Crystal  System  Theory  Remark  Result
amorphous Al2O3 with 7.2 OH per nm²  surface Al atom (bonded to 5 O, and to N of the adsorbate; 1.8 Å below the adsorbate-free surface's top heavy atom) beside intact adsorbed NMe3, coverage 0.90 per nm²  r2SCAN ΔSCF on r2SCAN+rVV10 geometries  one small patch, and a learned potential made the glass; the surface is metastable, as it has a lower form  Al 2p3/2 binding energy shift relative to the substrate peak 0.58 eV; Al 2p3/2 CLS in the initial-state approximation, relative to the substrate peak 0.55 eV; relaxation contribution to the Al 2p3/2 chemical shift with respect to the substrate peak 0.03 eV
bare NiAl(110)  surface Al atom (bonded to 6 Ni and 4 Al, and to O of the adsorbate; 0.1 Å above the adsorbate-free surface's top heavy atom; one of 2 alike) beside intact adsorbed O3, coverage 1.08 per nm²  PBEsol ΔSCF on r2SCAN+rVV10 geometries  its lab check passed, but had no case like this; at best metastable, as a reacted form is lower  Al 2p3/2 binding energy shift relative to the substrate peak 0.35 eV
α-cristobalite SiO<sub>2</sub>(101) surface with 4.9 single silanol groups per nm²  Al atom (in C2H8AlHfO3; bonded to 2 O and 2 C) of the adsorbed product of the step Hf-O-H* + AlMe3 → Hf-O-AlMe2* + CH4 (earlier: HfCl4 binds at O-H and loses Cl as HCl, then H2O replaces the grafted group's Cl with OH, releasing HCl (three times)), surface coverage 0.61 nm⁻²  PBEsol ΔSCF on r2SCAN+rVV10 geometries  not checked against measurements; the product may have lower forms  core-level shift (CLS) of Al 2p3/2 relative to aluminum coordinated to 3 C in the free AlMe3 molecule -0.58 eV
bare RuAl (110) substrate  surface Al atom (bonded to 6 Ru, and to 2 O of the adsorbate; 0.2 Å above the adsorbate-free surface's top heavy atom) beside reacted O2 (split into 2 × O (on Al and Ru)), surface coverage 1.00 nm⁻²  RPBE ΔSCF on r2SCAN+rVV10 geometries  its lab check passed, but had no case like this; other products may be lower  Al 2p3/2 binding energy shift relative to the substrate peak 0.80 eV
AlN(0001), with NH2 on three in four of the top Al atoms and NH3 on the rest  surface Al atom (bonded to 3 N, and to Cl of the adsorbate; 1.9 Å below the adsorbate-free surface's top heavy atom) beside reacted Si2Cl6 (split into Cl5H2NSi2 (with NH2 from the slab, with no bond to the surface) and Cl (on Al)), coverage 1.00 per nm²  r2SCAN ΔSCF on r2SCAN+rVV10 geometries  its lab check passed, but had no case like this; the slab has an unscreened polarization field; the slab's own field lowers the top's lines by roughly 0.55 eV against the substrate's; other products may be lower  Al 2p3/2 binding energy shift relative to the substrate peak 0.15 eV; Al 2p3/2 CLS in the initial-state approximation, relative to the substrate peak 0.11 eV